Calculated properties

* Co8RhTa3 (P2/m, no. 10), Zr substituting for Ta (ZrTa) (next to 10 Co and 2 Rh), 1 in 6: SOGGA (remark: doubtful: it includes the strain energy of another functional's geometry) substitution energy 0.26 eV
* AuLaAs (P3m1, no. 156), (11-20)-oriented surface, 6.6 Å film: GGA-PBEsol surface energy per unit area 1.00 J m⁻²
* LaPt4Zn (F-43m), neutral N interstitial, 24-atom cell: GGA-PBEsol mean density of states in a window of roughly ±0.4 eV centred on EF 0.426 states/eV per atom
* LaPtNiAl (R3m): GGA-PBEsol mean density of states in a window of roughly ±0.4 eV centred on EF 0.570 states/eV per atom